DFT results

According to HSE06-D3(BJ)//r²SCAN+rVV10, the reaction Al* + F* + Ga(NMe2)3(g) → Al(NMe2)* + GaF(NMe2)2(g) at a top Al atom (originally bonded to 6 F) on 6-fold site of α-AlF₃(011̄2) (1.92 nm² cell) (remark: not checked against measurements) has a reaction energy of the ligand's uptake of 0.45 eV.